{"formula": "SnGe", "sg": "F-43m", "xc": "PET-MAD-S 1.6 (machine-learned potential)", "ΔE_mix vs. Fd3̄m Ge and Fd3̄m Sn [meV atom⁻¹]": 23.69}